Within RPBE, a normal Si–O bond near the interface of SiO$_{2}$ on Si$_{0.75}$Ge$_{0.25}$(001) with its lattice strained to that of Si (0.8 Å into the amorphous SiO2 from interface 1, total charge 0, reaction: Si-O + HF → Si-F + H-O) (remark: one path at one site in one model; not checked against measurements) is found to have an energy of the initial state relative to the neutral site alone and HF in the gas of 0.35 eV, an energy of the transition state relative to the neutral site alone and HF in the gas of 1.99 eV and an energy of the final state relative to the neutral site alone and HF in the gas of 1.69 eV. Within r2SCAN+rVV10, a regular Al–O bond near the Al$_{2}$SiO$_{5}$/GaN(0001) interface (1.4 Å into the amorphous Al2SiO5 from interface 1, the Ga face, (0001), of GaN against Al2SiO5, total charge 0, reaction: among the atoms of Al-O + HF, a step that breaks O-H, O-Al, O-Al, Al-F, Al-O and Al-F and forms O-H, Al-O, Al-F and Al-O) (remark: one path at one site in one model; an end point may not be fully relaxed; not checked against measurements) is found to have an energy of the initial state relative to the neutral site alone and HF in the gas of 0.07 eV. Within RPBE, a regular Si–O bond near the SiO$_{2}$/GaN(1-100) interface (1.3 Å into the amorphous SiO2 from interface 1, total charge 0, reaction: Si-O + HF → Si-F + H-O) (remark: one path at one site in one model; not checked against measurements) is found to have an energy of the initial state relative to the neutral site alone and HF in the gas of 0.56 eV, an energy of the transition state relative to the neutral site alone and HF in the gas of 2.19 eV and an energy of the final state relative to the neutral site alone and HF in the gas of 1.55 eV. the oxygen monovacancy in the near-interface region of HfO$_{2}$/SiO$_{2}$ on (001) Si$_{0.5}$Ge$_{0.5}$ under Si-matched in-plane strain (0.3 Å into the Si0.5Ge0.5 from interface 1, the upper (001) face of Si0.5Ge0.5 against SiO2, total charge 0, reaction: Si-Si + HF → Si-F + H-Si) was studied in HISS (remark: one path at one site in one model; an end point may not be fully relaxed; not checked against measurements), where its energy of the initial state relative to the neutral site alone and HF in the gas equals 0.53 eV and its energy of the final state relative to the neutral site alone and HF in the gas equals -0.20 eV.